Calculated properties

Compound; System; Method; Remark; A_iso(⁶⁷Zn) [MHz]; Principal ⁶⁷Zn HFCC (smallest in magnitude) [MHz]; Principal ⁶⁷Zn HFCC (middle in magnitude) [MHz]; Largest-magnitude principal value of the ⁶⁷Zn hyperfine tensor [MHz]
amorphous InGaZnO4 with a low mass density of 5.53 g cm⁻³; "Zn atom (neighbours O at 1.90, 1.94, 2.03 and 2.09 Å; nearest metal In at 2.92 Å; 4.38 Å from the defect) at an O vacancy holding one H (charge 0; as H on metal; the missing O was bonded to 2 In, 1 Ga and 1 Zn; nearest metals Zn at 1.6 Å, In at 2.1 Å, In at 2.7 Å, Ga at 3.2 Å and Zn at 3.5 Å)"; HSE06 on r²SCAN geometries; "not checked against measurements; a learned potential made the glass; the isotropic part lacks core polarization; this form is never the stable one in HSE06"; 4.9; 4.5; 4.5; 5.6